Calculated properties

## transition structure for the gas-phase conversion of HfI4 and Si(OH)(OSiH3)3 into Hf(OH)I3 and SiI(OSiH3)3, singlet path; second reactant: a molecular model of a lone silanol; surface modeled: silica
ωB97X-D3(BJ) results
remark: another of the model's groups binds in the highest saddle, which may lie too low
r(Si–I) for the bond being formed: 2.78 Å
Mayer's bond order for the nascent silicon-iodine bond: 0.54

## gaseous SiI(OMe), name: iodo(methoxo)silicon
ωB97X-D3(BJ) results
interatomic distance d(Si-I): 2.502 Å
interatomic distance d(Si-O): 1.619 Å
θ(I–Si–O): 104 degrees

## gaseous SiI3⁺, singlet, cation of: triiodosilyl radical
ωB97X-D3(BJ) results
center–ligand internuclear distance R(Si–I): 2.315 Å
θ_I-Si-I: 120 degrees

## product complex for HfI4 + SiCl(OSiH3)3 → HfClI3 + SiI(OSiH3)3 in the gas phase, singlet; second reactant: a molecular model of a chloride; surface modeled: silica
ωB97X-D3(BJ) results
d(Si–I) for the bond formed by the reaction: 2.42 Å
Mayer bond order of the new Si–I bond made by the reaction: 1.03

## gaseous SiI(NMe2)2, name: bis(dimethylamido)iodosilicon
ωB97X-D3(BJ) results
interatomic distance d(Si-I): 2.486 Å
shortest centre–ligand Si–N bond distance: 1.714 Å
longest Si–N distance from the central atom to a ligand: 1.719 Å
smallest ∠(I–Si–N): 108 degrees
widest angle at silicon between Si–I and Si–N bonds: 111 degrees
θ_N-Si-N: 108 degrees

## pre-reactive complex for gas-phase ligand exchange between CuI and SiH2Cl2 to form CuCl and SiH2ClI, singlet
ωB97X-D3(BJ) results
d(Si–I) for the bond formed by the reaction: 4.47 Å
Mayer bond order of the new Si–I bond made by the reaction: 0.02

## gas-phase abstraction pathway from SiH2I2 + H to SiH2I + HI
ωB97X-D3(BJ) results
length of the reacting Si–I bond in the first reactant: 2.41 Å
Mayer bond order (MBO) of the reactive Si–I bond in the first reactant: 1.18
Hirshfeld partial charge on the Si atom of the first reactant: 0.24 e

## abstraction SiH2I2(g) + CH3(g) → SiH2I(g) + CH3I(g)
ωB97X-D3(BJ) results
length of the reacting Si–I bond in the first reactant: 2.41 Å
Mayer bond order (MBO) of the reactive Si–I bond in the first reactant: 1.18
Hirshfeld partial charge on the Si atom of the first reactant: 0.24 e

## protolytic elimination of H2 from SiHCl3 + HI to form SiCl3I in the gas phase
ωB97X-D3(BJ) results
Si-I distance (new bond, first product): 2.39 Å
Si-I Mayer BO (bond formed, product 1): 1.24
Hirshfeld charge of Si in the first product: 0.29 e
d(H–H) of the new bond in the second product: 0.76 Å
order of the new H–H bond in the second reaction product from Mayer analysis: 1.00

## transition state of the gas-phase ligand exchange NbI5 + SiH3N(CH3)2 → Nb(N(CH3)2)I4 + SiH3I, singlet path
ωB97X-D3(BJ) results
r(Si–I) for the bond being formed: 2.57 Å
Mayer's bond order for the nascent silicon-iodine bond: 0.80